Simulation summary

Compound; Space group; Case; Functional; Remark; Axial ⁹¹Zr hyperfine coupling b (A∥ = a + 2b) [MHz]
ordered Hf0.5Zr0.5O2; No. 7; complex formed by an O vacancy and a substitutional Sc impurity at the Hf site (V_{O}–Sc_{Hf}), polar orthorhombic phase, Hf and Zr in alternate (001) planes, charge 0, spin 1/2, on the O site with 2 Hf and 1 Zr at a mean 2.11 Å, about C1 symmetry, nucleus: Zr with 7 O at 2.04 to 2.28 Å, 3.54 Å from the atom with the most spin; r2SCAN on HSE06 geometries; "the isotropic part lacks core polarization; in a test radical the isotropic part was over 25% off the all-electron value"; -0.55